Within HSE06, V substituting for Cr in C15 NbCr2 (Fd-3m) (1 in 16) is found to have a density of electronic states g(E) within roughly 0.4 eV on either side of the Fermi level of 0.605 states/eV per atom.
A neutral Ge vacancy (next to 2 Ge, 2 Ir and 4 Ni) in Ge2 Ir1 Ni1 (#26) (32-atom supercell) was studied in HSE06, where its density of electronic states g(E) within roughly 0.4 eV on either side of the Fermi level equals 0.296 states/eV per atom.
Within r2SCAN, Nb2 P4 Ta1 W1 (#25) is found to have a density of electronic states g(E) within roughly 0.4 eV on either side of the Fermi level of 0.315 states/eV per atom.
Within HSE06, a neutral La vacancy in La2 Pt3 Sc1 Si4 (#115) (30-atom supercell) is found to have a density of electronic states g(E) within roughly 0.4 eV on either side of the Fermi level of 0.382 states/eV per atom.
Mo7 Nb9 (#221) was studied in HISS, where its density of electronic states g(E) within roughly 0.4 eV on either side of the Fermi level equals 0.663 states/eV per atom.
Within vdW-DF2, substitutional Zn on the Sn site in Pt7 Sn1 (#225) (substitution level 1/4) is found to have a density of electronic states g(E) within roughly 0.4 eV on either side of the Fermi level of 1.195 states/eV per atom.
Within r2SCAN+SOC, Ba1 Ga1 Ir2 Sn1 (#129) is found to have a density of electronic states g(E) within roughly 0.4 eV on either side of the Fermi level of 0.474 states/eV per atom.
Within r2SCAN, substitutional Au on the Cu site (6-fold site) in Cu3 In3 Ni4 (#164) (substitution level 1/9) is found to have a density of electronic states g(E) within roughly 0.4 eV on either side of the Fermi level of 0.545 states/eV per atom.
A neutral Si-on-Sc antisite in Sc3 Si5 (#157) (24-atom supercell) was studied in r2SCAN+D3(BJ) (remark: doubtful: the average over energy may be far from the value at the Fermi level itself, and can even change the other way), where its density of electronic states g(E) within roughly 0.4 eV on either side of the Fermi level equals 0.330 states/eV per atom.
Within r2SCAN, Fe substituting for Co in BaCo2P4 (I4/mmm) (1 in 8) is found to have a density of electronic states g(E) within roughly 0.4 eV on either side of the Fermi level of 0.578 states/eV per atom.
Substitutional Te on the Se site (site 1 of 3) in Sb1 Sc6 Se5 (#12) (substitution level 1/20) was studied in PBEsol, where its density of electronic states g(E) within roughly 0.4 eV on either side of the Fermi level equals 0.566 states/eV per atom.
Within r2SCAN+D3(BJ), TaMoS3Te (Pm) is found to have a density of electronic states g(E) within roughly 0.4 eV on either side of the Fermi level of 0.323 states/eV per atom.
Within HSE06+D3(BJ), substitutional O on the Se site (site 3 of 4) in 4H(a)-TaSe2 (12.5% O-doped) is found to have a density of electronic states g(E) within roughly 0.4 eV on either side of the Fermi level of 0.537 states/eV per atom.
Substitutional Sn on the Bi site in Bi1 Pb3 Pt1 (#136) (substitution level 1/8) was studied in HSE06, where its density of electronic states g(E) within roughly 0.4 eV on either side of the Fermi level equals 0.362 states/eV per atom.
In substituting for B in Ni2B (I4/mcm) (1 in 8) was studied in LDA, where its density of electronic states g(E) within roughly 0.4 eV on either side of the Fermi level equals 0.716 states/eV per atom.
Within vdW-DF3-opt1, a neutral W self-interstitial in C1 Hf1 W1 (#157) (27-atom supercell) is found to have a density of electronic states g(E) within roughly 0.4 eV on either side of the Fermi level of 0.452 states/eV per atom.
Al1 Pt4 Zn3 (#12) was studied in mBEEF (remark: doubtful), where its density of electronic states g(E) within roughly 0.4 eV on either side of the Fermi level equals 0.181 states/eV per atom.
A neutral Cu vacancy in Ca2 Cu1 Ir1 N1 (#123) (30-atom supercell) was studied in HSE06, where its density of electronic states g(E) within roughly 0.4 eV on either side of the Fermi level equals 0.320 states/eV per atom.
Within r2SCAN+rVV10, substitutional Pb on the Sb site (4-fold site) in Ba1 Pd1 Sb2 Zn1 (#67) (substitution level 1/12) is found to have a density of electronic states g(E) within roughly 0.4 eV on either side of the Fermi level of 0.271 states/eV per atom.
Within r2SCAN, O substituting for N (site 2 of 3) in Hf5TiC3N3 (P3m1) (1 in 9) is found to have a density of electronic states g(E) within roughly 0.4 eV on either side of the Fermi level of 0.245 states/eV per atom.
Within HSE06, TiRu6Si5 (C2/m) is found to have a density of electronic states g(E) within roughly 0.4 eV on either side of the Fermi level of 0.091 states/eV per atom.
Within PBEsol, In3 Zr5 (#193) is found to have a density of electronic states g(E) within roughly 0.4 eV on either side of the Fermi level of 0.998 states/eV per atom.
Within HISS, a neutral Ca-on-Bi antisite in Ca4PtBiO (I4mm) (35-atom cell) is found to have a density of electronic states g(E) within roughly 0.4 eV on either side of the Fermi level of 0.323 states/eV per atom.
Substitutional Ti on the Co site in CsCl-type CoSi (25% Ti-doped) was studied in HSE06, where its density of electronic states g(E) within roughly 0.4 eV on either side of the Fermi level equals 0.419 states/eV per atom, its near-EF spin polarization equals -35.98 %, its net spin magnetic moment per cell equals 2.649 μB and its largest atomic spin magnetic moment equals 1.120 μB.
Within LDA, Al2 Ga1 N2 P1 (#156) is found to have a density of electronic states g(E) within roughly 0.4 eV on either side of the Fermi level of 0.063 states/eV per atom.
Within r2SCAN, the neutral Ar interstitial in Al1 Ba4 Zn1 (#123) (24-atom supercell) is found to have a density of electronic states g(E) within roughly 0.4 eV on either side of the Fermi level of 0.836 states/eV per atom.
Within PBEsol, a neutral Cu-on-Pd antisite in Cu5 Pd4 (#71) (27-atom supercell) is found to have a density of electronic states g(E) within roughly 0.4 eV on either side of the Fermi level of 0.530 states/eV per atom.
Al1 Ca2 Rh3 (#166) was studied in HSE06, where its density of electronic states g(E) within roughly 0.4 eV on either side of the Fermi level equals 0.381 states/eV per atom.
Within r2SCAN+rVV10, substitutional Rh on the Co site in Co1 Hf1 Ru1 Sc1 (#216) (substitution level 1/8) (remark: doubtful: the cells may be in different spin or electronic states, so their differences needn't come from the stated change) is found to have a density of electronic states g(E) within roughly 0.4 eV on either side of the Fermi level of 0.356 states/eV per atom and a net spin magnetic moment per cell of 3.073 μB.
TiMoPt2Al4 (Pmm2) was studied in r2SCAN, where its density of electronic states g(E) within roughly 0.4 eV on either side of the Fermi level equals 0.640 states/eV per atom.
A neutral Ca vacancy (site 2 of 3) in SrCa3Au4 (P4/mmm) (32-atom cell) was studied in HSE06, where its density of electronic states g(E) within roughly 0.4 eV on either side of the Fermi level equals 0.531 states/eV per atom.
Within LDA, a neutral Sn self-interstitial in Ca1 In1 La1 Sn1 (#216) (32-atom supercell) is found to have a density of electronic states g(E) within roughly 0.4 eV on either side of the Fermi level of 0.645 states/eV per atom.